a bilayer of GaSe-type GaInS2 (S-Ga-In-S from the bottom) on ZrS2 in AbC BccB stacking (sites labeled bottom to top, uppercase for anions and lowercase for cations, strained to the same lattice parameter) was studied in optB86b-vdW (remark: not checked against measurements), where its energy relative to AbC AbbA stacking equals 17.39 meV per unit cell, its perpendicular distance between facing atomic planes of neighbouring layers equals 3.089 Å, its electrostatic potential step Δφ across the slab (vacuum above minus below) equals -361.6 mV, its frequency of the shearing vibration between rigid layers equals 13.9 cm⁻¹ and its interlayer breathing mode of rigid layers equals 33.5 cm⁻¹. Within optB86b-vdW, a bilayer of GaSe-type GaInS2 (S-In-Ga-S from the bottom) on SnSe2 in AbC CaaC stacking (sites labeled bottom to top, uppercase for anions and lowercase for cations, strained to the same lattice parameter) (remark: not checked against measurements; sensitive to the choice of valence shells) is found to have an energy relative to AbC AbbA stacking of 80.05 meV per unit cell and a perpendicular distance between facing atomic planes of neighbouring layers of 3.696 Å. a parallel bilayer of GaSe-type AlSe on SnS2 midway between AbC AbbA and AbC BccB stacking (sites labeled bottom to top, uppercase for anions and lowercase for cations, strained to the same lattice parameter) was studied in rev-vdW-DF2 (remark: not checked against measurements; sensitive to the choice of valence shells), where its energy relative to AbC AbbA stacking equals 17.76 meV per unit cell and its perpendicular distance between facing atomic planes of neighbouring layers equals 3.211 Å. a bilayer of GaSe-type GaInSe2 (Se-Ga-In-Se from the bottom) on SnSe2 in AbC BccB stacking (sites labeled bottom to top, uppercase for anions and lowercase for cations, strained to the same lattice parameter) was studied in r²SCAN+rVV10 (remark: not checked against measurements), where its energy relative to AbC AbbA stacking equals 2.33 meV per unit cell, its perpendicular distance between facing atomic planes of neighbouring layers equals 3.199 Å, its electrostatic potential step Δφ across the slab (vacuum above minus below) equals -197.6 mV, its frequency of the shearing vibration between rigid layers equals 13.8 cm⁻¹, its interlayer breathing mode of rigid layers equals 25.4 cm⁻¹ and its sheet density of electrons donated by the lower layer to the upper layer equals -2.68 ×10¹² cm⁻².